DFT results

| compound | symmetry | case | functional | mean distance to the closest neighbouring atom [Å] | thickness between the outermost atoms [Å] | mean interlayer distance [Å] |
|---|---|---|---|---|---|---|
| SnSSe | P3m1 | sheet, 2 layers | PBE+D3(BJ) | 2.638 | 8.955 | 5.827 |